Simulation summary

ScGaAl2O6 (No. 146) by WC (remark: doubtful: it includes the strain energy of another functional's geometry) -> ΔE_mix vs. R-3 GaAlO3 and R-3 ScAlO3 7.784 meV atom⁻¹